Simulation summary

compound	symmetry	functional	result
Zn2HfTiN4	I-4	r2SCAN	density 6.77 g/cm^3; ΔE vs. competing phases 49 meV/atom; cohesive energy per atom 5.21 eV per atom
CsNaSb2S4	P2/c	r²SCAN+rVV10	total magnetic moment per atom 0.00 μB/atom